Relaxed structures from a DFT study of Al(CH3)2Cp adsorbed on Al-terminated D023-ZrAl3(110)

They can include metastable forms and reference structures, such as a clean host or a free molecule. Learned potentials proposed many of the starting structures, and made any amorphous part.

A slab (Al67C7H11Zr18), relaxed in rev-vdW-DF2 with the first 48 atoms held:
103
Lattice="12.1265 0 0 -0.2084 12.1247 0 0 0 25" pbc="T T F"
Al 6.063 0 6
Al 0.993 1.01 6
Al 8.05 2.021 6
Al 2.979 3.031 6
Al 10.036 4.042 6
Al 4.966 5.052 6
Al -0.104 6.062 6
Al 6.952 7.073 6
Al 1.882 8.083 6
Al 8.938 9.094 6
Al 3.869 10.104 6
Al 10.925 11.114 6
Al 3.529 0.505 7.417
Zr 10.662 1.439 7.417
Zr 5.437 2.602 7.417
Al 0.444 3.537 7.417
Al 7.502 4.546 7.417
Zr 2.508 5.481 7.417
Zr 9.41 6.644 7.417
Al 4.416 7.579 7.417
Al 11.474 8.588 7.417
Zr 6.481 9.523 7.417
Zr 1.256 10.685 7.417
Al 8.389 11.62 7.417
Al 6.063 0 8.834
Al 0.993 1.01 8.834
Al 8.05 2.021 8.834
Al 2.979 3.031 8.834
Al 10.036 4.042 8.834
Al 4.966 5.052 8.834
Al -0.104 6.062 8.834
Al 6.952 7.073 8.834
Al 1.882 8.083 8.834
Al 8.938 9.094 8.834
Al 3.869 10.104 8.834
Al 10.925 11.114 8.834
Zr 3.451 0.581 10.25
Al 10.584 1.516 10.25
Al 5.515 2.525 10.25
Zr 0.522 3.46 10.25
Zr 7.423 4.623 10.25
Al 2.43 5.558 10.25
Al 9.488 6.567 10.25
Zr 4.495 7.502 10.25
Zr 11.396 8.665 10.25
Al 6.403 9.599 10.25
Al 1.334 10.608 10.25
Zr 8.467 11.543 10.25
Al 1.876 8.075 11.539
Al 8.046 2.017 11.58
Al 10.04 4.044 11.563
Al 3.876 10.092 11.573
Al 5.856 12.123 11.585
Al 0.991 1.017 11.689
Al 2.961 3.03 11.704
Al 4.978 5.074 11.715
Al -0.094 6.07 11.704
Al 6.948 7.063 11.716
Al 8.956 9.102 11.721
Al 10.904 11.092 11.719
Zr 10.642 1.442 13.036
Zr 5.436 2.608 13.026
Zr 9.418 6.625 13.039
Zr 6.486 9.539 13.047
Zr 1.27 10.672 13.033
Zr 2.535 5.501 13.129
Al 4.506 7.556 13.335
Al 3.454 0.592 13.396
Al 0.492 3.506 13.426
Al 7.448 4.603 13.393
Al 11.437 8.597 13.395
Al 8.458 11.549 13.42
Al 6.064 0.023 14.233
Al 8.033 2.015 14.228
Al 10.009 4.022 14.199
Al 1.911 8.151 14.156
Al 3.887 10.146 14.214
Al 0.963 0.995 14.455
Al 6.962 7.069 14.54
Al 8.976 9.084 14.541
Al 10.922 11.087 14.535
Al 2.995 3.009 14.61
Al 5.028 5.045 14.556
Al 12.008 6.06 14.606
Al 2.787 6.116 15.891
C 11.716 6.232 16.602
H 3.372 1.612 16.699
H 10.689 6.615 16.724
H 3.987 8.251 16.768
C 3.342 2.688 16.883
H 2.245 8.536 16.921
C 3.027 7.766 17.018
H 1.148 3.092 17.074
H 5.518 3.185 17.132
H 11.762 5.253 17.107
H 0.258 6.93 17.133
C 2.176 3.441 17.171
C 4.479 3.494 17.223
C 2.572 4.723 17.628
C 4.019 4.724 17.688
H 4.64 5.538 18.058
H 3.061 7.488 18.085
H 1.911 5.41 18.157

A slab (Al67C7H11Zr18), relaxed in rev-vdW-DF2 with the first 48 atoms held:
103
Lattice="12.1265 0 0 -0.2084 12.1247 0 0 0 25" pbc="T T F"
Al 6.063 0 6
Al 0.993 1.01 6
Al 8.05 2.021 6
Al 2.979 3.031 6
Al 10.036 4.042 6
Al 4.966 5.052 6
Al -0.104 6.062 6
Al 6.952 7.073 6
Al 1.882 8.083 6
Al 8.938 9.094 6
Al 3.869 10.104 6
Al 10.925 11.114 6
Al 3.529 0.505 7.417
Zr 10.662 1.439 7.417
Zr 5.437 2.602 7.417
Al 0.444 3.537 7.417
Al 7.502 4.546 7.417
Zr 2.508 5.481 7.417
Zr 9.41 6.644 7.417
Al 4.416 7.579 7.417
Al 11.474 8.588 7.417
Zr 6.481 9.523 7.417
Zr 1.256 10.685 7.417
Al 8.389 11.62 7.417
Al 6.063 0 8.834
Al 0.993 1.01 8.834
Al 8.05 2.021 8.834
Al 2.979 3.031 8.834
Al 10.036 4.042 8.834
Al 4.966 5.052 8.834
Al -0.104 6.062 8.834
Al 6.952 7.073 8.834
Al 1.882 8.083 8.834
Al 8.938 9.094 8.834
Al 3.869 10.104 8.834
Al 10.925 11.114 8.834
Zr 3.451 0.581 10.25
Al 10.584 1.516 10.25
Al 5.515 2.525 10.25
Zr 0.522 3.46 10.25
Zr 7.423 4.623 10.25
Al 2.43 5.558 10.25
Al 9.488 6.567 10.25
Zr 4.495 7.502 10.25
Zr 11.396 8.665 10.25
Al 6.403 9.599 10.25
Al 1.334 10.608 10.25
Zr 8.467 11.543 10.25
Al 6.066 0.002 11.585
Al 8.05 2.017 11.581
Al 10.041 4.041 11.567
Al -0.099 6.077 11.614
Al 1.879 8.076 11.602
Al 3.871 10.102 11.59
Al 0.987 1.006 11.682
Al 4.958 5.055 11.685
Al 6.949 7.069 11.694
Al 8.956 9.111 11.715
Al 10.905 11.092 11.723
Al 2.948 3.012 11.76
Zr 10.645 1.443 13.041
Zr 5.449 2.602 13.036
Zr 9.425 6.63 13.021
Zr 6.48 9.544 13.044
Zr 1.272 10.668 13.046
Zr 2.502 5.518 13.127
Al 4.511 7.537 13.349
Al 3.443 0.611 13.406
Al 0.545 3.454 13.447
Al 7.482 4.588 13.351
Al 11.435 8.608 13.352
Al 8.454 11.555 13.416
Al 6.049 0.019 14.239
Al 8.039 2.016 14.232
Al 10.03 4.031 14.198
Al 3.883 10.126 14.245
Al 1.895 8.131 14.284
Al 5.061 5.024 14.439
Al 11.986 6.028 14.369
Al 0.945 0.956 14.461
Al 6.983 7.07 14.47
Al 8.973 9.097 14.533
Al 10.912 11.071 14.543
Al 3.063 3.062 14.819
Al 2.897 5.981 15.899
H 10.515 6.729 16.385
C 11.566 6.659 16.662
C 2.937 2.676 16.797
H 0.022 8.818 16.837
H 11.86 4.458 16.948
H 4.967 7.216 16.923
H 3.235 1.629 16.968
C 0.126 5.473 17.008
C 0.282 7.77 16.975
H 5.285 5.484 17.087
C 4.485 6.244 17.124
H 1.924 2.808 17.21
H 3.632 3.304 17.38
C 1.409 5.831 17.508
C 1.473 7.277 17.512
H 2.291 7.879 17.905
H 2.034 5.166 18.105
H 4.131 6.256 18.17

A slab (Al67C7H11Zr18), relaxed in rev-vdW-DF2 with the first 48 atoms held:
103
Lattice="12.1265 0 0 -0.2084 12.1247 0 0 0 25" pbc="T T F"
Al 6.063 0 6
Al 0.993 1.01 6
Al 8.05 2.021 6
Al 2.979 3.031 6
Al 10.036 4.042 6
Al 4.966 5.052 6
Al -0.104 6.062 6
Al 6.952 7.073 6
Al 1.882 8.083 6
Al 8.938 9.094 6
Al 3.869 10.104 6
Al 10.925 11.114 6
Al 3.529 0.505 7.417
Zr 10.662 1.439 7.417
Zr 5.437 2.602 7.417
Al 0.444 3.537 7.417
Al 7.502 4.546 7.417
Zr 2.508 5.481 7.417
Zr 9.41 6.644 7.417
Al 4.416 7.579 7.417
Al 11.474 8.588 7.417
Zr 6.481 9.523 7.417
Zr 1.256 10.685 7.417
Al 8.389 11.62 7.417
Al 6.063 0 8.834
Al 0.993 1.01 8.834
Al 8.05 2.021 8.834
Al 2.979 3.031 8.834
Al 10.036 4.042 8.834
Al 4.966 5.052 8.834
Al -0.104 6.062 8.834
Al 6.952 7.073 8.834
Al 1.882 8.083 8.834
Al 8.938 9.094 8.834
Al 3.869 10.104 8.834
Al 10.925 11.114 8.834
Zr 3.451 0.581 10.25
Al 10.584 1.516 10.25
Al 5.515 2.525 10.25
Zr 0.522 3.46 10.25
Zr 7.423 4.623 10.25
Al 2.43 5.558 10.25
Al 9.488 6.567 10.25
Zr 4.495 7.502 10.25
Zr 11.396 8.665 10.25
Al 6.403 9.599 10.25
Al 1.334 10.608 10.25
Zr 8.467 11.543 10.25
Al 12.014 6.056 11.539
Al 8.052 2.025 11.563
Al 1.87 8.09 11.573
Al 3.867 10.105 11.585
Al 5.851 12.121 11.58
Al 1.002 1.028 11.721
Al 2.958 3.01 11.719
Al 10.043 4.052 11.703
Al 4.972 5.05 11.689
Al 6.951 7.054 11.705
Al 8.961 9.106 11.715
Al 10.915 11.11 11.716
Zr 10.643 1.446 13.039
Zr 5.44 2.582 13.036
Zr 2.495 5.494 13.033
Zr 6.487 9.521 13.026
Zr 1.272 10.69 13.047
Zr 9.429 6.67 13.129
Al 11.45 8.676 13.336
Al 3.457 0.572 13.42
Al 0.454 3.499 13.394
Al 7.47 4.593 13.427
Al 4.505 7.506 13.396
Al 8.447 11.566 13.393
Al 8.031 1.993 14.199
Al -0.037 6.092 14.156
Al 1.924 8.102 14.214
Al 3.891 10.105 14.233
Al 5.85 12.108 14.229
Al 0.983 1.047 14.541
Al 2.952 3.027 14.535
Al 4.951 5.022 14.455
Al 10.921 11.123 14.541
Al 10.035 4.026 14.605
Al 6.929 7.087 14.61
Al 8.931 9.154 14.557
Al 10.037 6.926 15.892
C 10.213 3.736 16.601
H 10.623 2.72 16.722
H 5.528 7.457 16.698
H 0.022 8.161 16.78
H 0.343 6.424 16.916
C 6.604 7.436 16.885
C 11.683 7.19 17.02
H 9.231 3.754 17.104
H 10.89 4.423 17.135
H 7.029 5.245 17.073
H 7.081 9.616 17.137
C 7.367 6.276 17.171
C 7.399 8.579 17.226
C 8.646 6.683 17.629
C 8.633 8.13 17.692
H 11.405 7.207 18.088
H 9.441 8.758 18.064
H 9.341 6.029 18.155

A slab (Al67C7H11Zr18), relaxed in rev-vdW-DF2 with the first 48 atoms held:
103
Lattice="12.1265 0 0 -0.2084 12.1247 0 0 0 25" pbc="T T F"
Al 6.063 0 6
Al 0.993 1.01 6
Al 8.05 2.021 6
Al 2.979 3.031 6
Al 10.036 4.042 6
Al 4.966 5.052 6
Al -0.104 6.062 6
Al 6.952 7.073 6
Al 1.882 8.083 6
Al 8.938 9.094 6
Al 3.869 10.104 6
Al 10.925 11.114 6
Al 3.529 0.505 7.417
Zr 10.662 1.439 7.417
Zr 5.437 2.602 7.417
Al 0.444 3.537 7.417
Al 7.502 4.546 7.417
Zr 2.508 5.481 7.417
Zr 9.41 6.644 7.417
Al 4.416 7.579 7.417
Al 11.474 8.588 7.417
Zr 6.481 9.523 7.417
Zr 1.256 10.685 7.417
Al 8.389 11.62 7.417
Al 6.063 0 8.834
Al 0.993 1.01 8.834
Al 8.05 2.021 8.834
Al 2.979 3.031 8.834
Al 10.036 4.042 8.834
Al 4.966 5.052 8.834
Al -0.104 6.062 8.834
Al 6.952 7.073 8.834
Al 1.882 8.083 8.834
Al 8.938 9.094 8.834
Al 3.869 10.104 8.834
Al 10.925 11.114 8.834
Zr 3.451 0.581 10.25
Al 10.584 1.516 10.25
Al 5.515 2.525 10.25
Zr 0.522 3.46 10.25
Zr 7.423 4.623 10.25
Al 2.43 5.558 10.25
Al 9.488 6.567 10.25
Zr 4.495 7.502 10.25
Zr 11.396 8.665 10.25
Al 6.403 9.599 10.25
Al 1.334 10.608 10.25
Zr 8.467 11.543 10.25
Al 8.057 2.025 11.565
Al -0.105 6.064 11.557
Al 1.888 8.082 11.582
Al 3.87 10.102 11.586
Al 5.858 12.121 11.581
Al 0.992 1.021 11.711
Al 2.962 3.024 11.701
Al 10.023 4.04 11.704
Al 4.977 5.069 11.715
Al 6.941 7.059 11.716
Al 8.95 9.099 11.709
Al 10.907 11.097 11.729
Zr 5.427 2.595 13.032
Zr 2.505 5.489 13.046
Zr 9.427 6.644 13.026
Zr 1.26 10.678 13.04
Zr 10.614 1.436 13.074
Zr 6.466 9.522 13.052
Al 11.438 8.604 13.315
Al 8.419 11.524 13.301
Al 3.422 0.6 13.368
Al 7.488 4.598 13.357
Al 4.482 7.518 13.408
Al 0.509 3.44 13.482
Al 7.933 2.039 14.181
Al -0.095 6.065 14.191
Al 1.887 8.079 14.23
Al 3.85 10.11 14.238
Al 5.809 12.122 14.235
Al 5 5.073 14.509
Al 6.965 7.039 14.527
Al 8.965 9.086 14.53
Al 10.989 10.965 14.536
Al 3.024 3.074 14.639
Al 10.038 4.074 14.593
Al 0.944 0.91 14.684
Al 9.865 0.882 15.651
H 3.518 0.746 16.625
C 9.806 4.353 16.576
H 9.108 5.199 16.694
C 2.703 1.455 16.764
C 1.317 1.124 16.881
C 2.833 2.861 16.898
H 10.758 4.65 17.045
H 0.964 0.118 17.118
H 3.78 3.376 17.067
H 9.397 3.503 17.143
C 0.62 2.351 17.2
C 1.525 3.394 17.192
H 1.298 4.448 17.341
H 11.679 2.441 17.385
C 9.353 0.574 17.532
H 8.485 11.817 17.58
H 8.814 1.427 17.97
H 10.235 0.364 18.158

A slab (Al67C7H11Zr18), relaxed in rev-vdW-DF2 with the first 48 atoms held:
103
Lattice="12.1265 0 0 -0.2084 12.1247 0 0 0 25" pbc="T T F"
Al 6.063 0 6
Al 0.993 1.01 6
Al 8.05 2.021 6
Al 2.979 3.031 6
Al 10.036 4.042 6
Al 4.966 5.052 6
Al -0.104 6.062 6
Al 6.952 7.073 6
Al 1.882 8.083 6
Al 8.938 9.094 6
Al 3.869 10.104 6
Al 10.925 11.114 6
Al 3.529 0.505 7.417
Zr 10.662 1.439 7.417
Zr 5.437 2.602 7.417
Al 0.444 3.537 7.417
Al 7.502 4.546 7.417
Zr 2.508 5.481 7.417
Zr 9.41 6.644 7.417
Al 4.416 7.579 7.417
Al 11.474 8.588 7.417
Zr 6.481 9.523 7.417
Zr 1.256 10.685 7.417
Al 8.389 11.62 7.417
Al 6.063 0 8.834
Al 0.993 1.01 8.834
Al 8.05 2.021 8.834
Al 2.979 3.031 8.834
Al 10.036 4.042 8.834
Al 4.966 5.052 8.834
Al -0.104 6.062 8.834
Al 6.952 7.073 8.834
Al 1.882 8.083 8.834
Al 8.938 9.094 8.834
Al 3.869 10.104 8.834
Al 10.925 11.114 8.834
Zr 3.451 0.581 10.25
Al 10.584 1.516 10.25
Al 5.515 2.525 10.25
Zr 0.522 3.46 10.25
Zr 7.423 4.623 10.25
Al 2.43 5.558 10.25
Al 9.488 6.567 10.25
Zr 4.495 7.502 10.25
Zr 11.396 8.665 10.25
Al 6.403 9.599 10.25
Al 1.334 10.608 10.25
Zr 8.467 11.543 10.25
Al 6.065 0.003 11.585
Al 8.046 2.018 11.585
Al 10.038 4.04 11.586
Al -0.1 6.069 11.596
Al 1.875 8.078 11.595
Al 3.87 10.102 11.588
Al 0.989 1.003 11.687
Al 2.963 3.023 11.709
Al 4.972 5.067 11.707
Al 6.959 7.076 11.687
Al 8.961 9.112 11.721
Al 10.906 11.09 11.722
Zr 10.638 1.44 13.038
Zr 9.437 6.628 13.035
Zr 6.48 9.547 13.038
Zr 1.272 10.656 13.038
Zr 5.433 2.608 13.058
Zr 2.502 5.487 13.092
Al 3.464 0.555 13.398
Al 0.514 3.45 13.392
Al 7.451 4.609 13.401
Al 4.505 7.511 13.384
Al 11.449 8.611 13.363
Al 8.455 11.555 13.415
Al 6.061 0.013 14.239
Al 8.037 2.022 14.239
Al 10.035 4.034 14.232
Al 3.877 10.103 14.237
Al -0.093 6.023 14.315
Al 1.922 8.071 14.305
Al 0.958 0.962 14.449
Al 6.999 7.107 14.449
Al 8.978 9.103 14.537
Al 10.916 11.073 14.539
Al 2.997 2.97 14.599
Al 5.027 5.044 14.586
Al 2.821 5.175 15.96
H 10.864 7.259 16.531
H 0.645 9.161 16.613
H 2.984 2.102 16.704
C 2.609 3.139 16.797
H 5.811 5.065 16.753
C 4.8 5.509 16.809
C 11.911 7.087 16.78
C 0.803 8.106 16.83
H 4.938 6.595 16.93
H 1.537 3.053 17.036
C 0.339 5.889 17.213
H 11.936 4.945 17.337
C 1.975 7.53 17.3
C 1.747 6.108 17.502
H 2.912 8.051 17.494
H 3.146 3.49 17.694
H 4.431 5.103 17.768
H 2.232 5.57 18.324
